Computed values

We ran RPBE ΔSCF on r2SCAN+rVV10 geometries on a surface Co atom (bonded to 7 Si, and to I of the adsorbate; 0.4 Å below the adsorbate-free surface's top heavy atom) beside intact adsorbed SiH2I2 on clean Si-Co-Si trilayer-terminated CoSi$_2$(111) (adsorbed at an areal density of 0.91/nm²) (remark: its lab check passed, but had no case like this; at best metastable, as a reacted form is lower) and found that its core-level Co 2p3/2 binding-energy shift (relative to the substrate's own line) is -0.35 eV.